1. methylated amorphous SiO2 (a model of SiOCH), with 2.8 Si-CH3 and 1.4 OH per nm², reaction O-H* + Ru(dmpd)2 → O-Ru(dmpd)* + Hdmpd (Ru(dmpd)2 = bis(2,4-dimethylpentadienyl)ruthenium) at a full inhibitor layer of (dimethylamino)trimethylsilane (bound by SiMe3(NMe2) + H* → SiC3H9* + C2H7N; 0.7 per nm²), 1.45 nm² cell, gas at 10 Pa: transition-state theory on rev-vdW-DF2//r2SCAN+rVV10 (remark: not checked against measurements; one patch of a glass that a learned potential made; the slab may have a lower form; with estimated vibrations) Arrhenius activation energy at 250 °C, relative to the adsorbed state 1.58 eV, log10 of the rate constant from the adsorbed state in s⁻¹ at 250 °C -1.3, common logarithm of the rate coefficient for the reverse process (per second) at 250 °C 7.8, E_A (Arrhenius) for volatile product desorption at 250 °C 0.86 eV, log10 k_des (k_des in s⁻¹) for the gaseous product at 250 °C 11.6, log10 of the reaction probability per impingement at T = 250 °C -15.4
2. bare W(110) slab, reaction Mo(NtBu)2(NMe2)2 → Mo(NtBu)2(NMe2)* + NMe2* (Mo(NtBu)2(NMe2)2 = bis(tert-butylimido)bis(dimethylamido)molybdenum) at a full inhibitor layer of (dimethylamino)trimethylsilane (bound by SiMe3(NMe2) → SiC5H14N* + ½ H2; 2.0 per nm²), less one molecule per cell,, 1.48 nm² cell, gas at 10 Pa: transition-state theory on optB88-vdW//r2SCAN+rVV10 (remark: not checked against measurements; an unconfirmed saddle; the inhibitors move aside, over an unknown barrier; with estimated vibrations) Arrhenius activation energy at 250 °C, relative to the adsorbed state 0.38 eV, log10 of the rate constant from the adsorbed state in s⁻¹ at 250 °C 9.5, common logarithm of the rate coefficient for the reverse process (per second) at 250 °C 9.0, log10 of the site-normalized forward reaction rate in s⁻¹ at 250 °C, treating the reaction as irreversible 4.1